{"compound": "orthorhombic vanadium pentoxide (V2O5)", "space_group": "Pnma", "method": "r2SCAN+rVV10", "vibrational Helmholtz energy A_vib at 50 K [meV/atom]": 79, "vibrational Helmholtz energy A_vib at 100 K [meV/atom]": 78, "vibrational Helmholtz energy A_vib at 200 K [meV/atom]": 69, "vibrational Helmholtz energy A_vib at 298 K [meV/atom]": 54, "vibrational Helmholtz energy A_vib at 600 K [meV/atom]": -27, "vibrational Helmholtz energy A_vib at 1000 K [meV/atom]": -187}
{"compound": "orthorhombic CuScHfS4", "space_group": "Imma", "system": "n-type carriers", "method": "HSE06+SOC", "thermoelectric power at 600 K and a carrier density of 1e+18 cm⁻³ [μV/K]": -433, "thermoelectric power at 600 K and a carrier density of 1e+19 cm⁻³ [μV/K]": -242, "thermoelectric power at 600 K and a carrier density of 1e+20 cm⁻³ [μV/K]": -95}
{"compound": "orthorhombic CuPtPS2", "space_group": "Cmc21", "system": "600 K", "method": "DFT-r2SCAN", "κ_ph ∥ a [W/m·K]": 9.9, "b-axis lattice thermal conductivity [W/m·K]": 3.2, "lattice thermal conductivity along [001] [W/m·K]": 7.2}
{"compound": "rhombohedral MnAl2TiO6", "space_group": "R3", "method": "r2SCAN+U", "one-dimensional rms displacement of Mn atoms at 298 K [Å]": 0.071, "one-dimensional rms displacement of Al atoms at 298 K [Å]": 0.061, "one-dimensional rms displacement of Ti atoms at 298 K [Å]": 0.058, "one-dimensional rms displacement of O atoms at 298 K [Å]": 0.066}